Formula & Space group & Method & Result & experiment \\
\hline
hexagonal sodium aluminate (NaAlO$_{2}$) & P6$_{3}$/mmc & PBEsol & density 3.037 g/cm³; mean distance to the nearest neighbour 1.977 Å; lattice constant a 2.908 Å; lattice constant c 12.24 Å; mean distance from the Na site to its 2 nearest neighbours 2.087 Å & NaAlO2 (β, Pna21): density 2.693 g/cm³ \\
famatinite-type In$_{3}$GaAs$_{4}$ & - & r2SCAN & density 5.496 g/cm³; mean distance to the nearest neighbour 2.536 Å; lattice constant a 6.000 Å; lattice constant c 11.98 Å; mean distance from the As site to its 4 nearest neighbours 2.599 Å & - \\